- amorphous In-Ga-Zn oxide (In:Ga:Zn = 2:1:1), Ga atom (bonded to 4 O; 2.68 Å from the defect) at interstitial H (charge +1; as a hydroxyl; nearest metals Zn at 2.5 Å, In at 2.5 Å, Ga at 2.7 Å, In at 2.7 Å and In at 2.9 Å): r²SCAN (remark: such values missed their lab check; a learned potential made the glass; includes a lasting rearrangement of the glass) ⁷¹Ga quadrupole coupling constant (C_Q) 16.6 MHz, EFG asymmetry parameter η 0.08
- amorphous gallium zinc oxide with an atomic Ga:Zn ratio of 2:1, Ga atom (bonded to 4 O at 1.78 to 1.87 Å), defect-free, quenched sample 8: HSE06 on r2SCAN geometries (remark: such values missed their lab check; a learned potential made the glass) ⁷¹Ga quadrupole coupling constant (C_Q) 15.0 MHz
- amorphous oxide with a metal composition of In:Ga:Zn = 1:3:6, Ga atom (bonded to 4 O; 3.77 Å from the defect) at an O vacancy holding two H (charge 0; as two H on metals; the missing O was bonded to 4 Zn; nearest metals Zn at 1.8 Å, Zn at 2.1 Å, Zn at 2.4 Å, Zn at 2.8 Å and Ga at 3.4 Å): LAK on r2SCAN geometries (remark: such values missed their lab check; a learned potential made the glass) ⁷¹Ga quadrupole coupling constant (C_Q) 15.8 MHz
- amorphous oxide with a metal composition of In:Ga:Zn = 3:1:1, Ga atom (bonded to 4 O; to 5 O without the defect; 3.92 Å from the defect) at an O vacancy (charge 0; the missing O was bonded to 2 In and 2 Zn; nearest metals In at 1.6 Å, In at 1.8 Å, Zn at 2.3 Å, Zn at 2.5 Å and Zn at 3.2 Å): LAK on r2SCAN geometries (remark: such values missed their lab check; a learned potential made the glass; includes a lasting rearrangement of the glass) ⁷¹Ga quadrupole coupling constant (C_Q) -13.3 MHz